[r2SCAN meta-GGA] Hf₃GeN₂ (space group P6₃/mmc): average frequency weighted by the Hf partial VDOS = 138 cm⁻¹, average frequency weighted by the Ge partial VDOS = 146 cm⁻¹, average frequency weighted by the N partial VDOS = 501 cm⁻¹
[r2SCAN meta-GGA] zirconium lead oxide (Zr₅Pb₃O) (space group P6₃/mcm): average frequency weighted by the Zr partial VDOS = 152 cm⁻¹, average frequency weighted by the Pb partial VDOS = 105 cm⁻¹, average frequency weighted by the O partial VDOS = 243 cm⁻¹
[r2SCAN meta-GGA] GaAg₂BS₄ (space group I4̄): average frequency weighted by the Ag partial VDOS = 72 cm⁻¹, average frequency weighted by the Ga partial VDOS = 179 cm⁻¹, average frequency weighted by the B partial VDOS = 552 cm⁻¹, average frequency weighted by the S partial VDOS = 281 cm⁻¹
[r2SCAN meta-GGA] cesium platinum oxide (Cs₂Pt₃O₈) (space group C2/m): mean phonon frequency = 336 cm⁻¹, Debye temperature from the mean lattice vibrational frequency = 644 K, largest gap in the phonon spectrum = 90 cm⁻¹, vibrational energy at 0 K = 62.4 meV atom⁻¹, specific heat capacity at constant volume c_V (T = 298 K) = 0.256 kJ/(kg K)